{"formula": "wurtzite GaN (0001) slab model (space group P63mc, 6 cation layers, no substrate)", "case": "adsorption of OH⁻ at the positive polar face and H⁺ at the opposite face, each at an areal density of 4 per 35 Å², 2×2 cell", "xc": "LDA on r2SCAN+rVV10 geometries", "remark": "not checked against measurements; the relaxation didn't fully converge; unsure, as the film's gap is nearly or fully closed in r2SCAN+rVV10; includes the effect of the field from its faces' net charge", "surface excess energy per unit area relative to the parent crystal and gaseous H2O at 0 K, averaged over both sides [J m-2]": 0.032, "energy relative to bulk wurtzite (P63mc) and isolated H2O at 0 K [meV per cation]": 5.8, "total-energy change per pair of compensating surface charges, relative to the bare film, with H2O consumed (negative if favored) [eV]": -3.498}
{"formula": "aluminium nitride", "sg": "No. 186", "case": "ordered alloy with B substituting for 1 of 4 Al atoms, wurtzite structure, neutral Al3BN4 cell of symmetry Cm, B fills whole (0001) planes, in tension along [0001], other stresses relaxed", "xc": "RPBE", "remark": "not checked against measurements; the cell distorts with no load, and only one orientation of that was followed; B has broken a bond, so the cell is no longer wurtzite; earlier instabilities weren't tested", "ideal strength in tension (first peak of the true stress vs. strain curve) [GPa]": 46.7, "engineering tensile strain at peak stress [%]": 16.3, "relative change in ideal tensile strength (ITS) compared with the undoped material [%]": 31.4}
{"formula": "β-gallia", "sg": "No. 12", "case": "Ca_Ga-V_O pair, with the Ga site 4-coordinated by O (⟨d⟩ = 1.84 Å) and the O site 3-coordinated by Ga (⟨d⟩ = 1.91 Å), net spin moment 2 μ_B at q = +3, 1 μ_B at q = +2", "xc": "r2SCAN meta-GGA", "remark": "one charge would lose its carrier to a band; from an extrapolated curve; such values missed their lab check", "reorganisation energy λ for q = +3, starting at the q = +2 equilibrium geometry [eV]": 0.70, "mean number of phonons emitted (Huang–Rhys factor) on relaxing in charge state +3 from the charge +2 geometry": 18}
{"formula": "rhombohedral dibismuth tritelluride", "sg": "No. 166", "case": "Au_Bi", "xc": "HSE06 hybrid DFT", "remark": "this charge state isn't settled", "d_min(Au–Te), q = +2 [Å]": 2.69, "off-center distance of the Au dopant, charge state +2 [Å]": 0.36, "d_min(Au–Te), q = -2 [Å]": 2.67, "off-center distance of the Au dopant, charge state -2 [Å]": 1.32}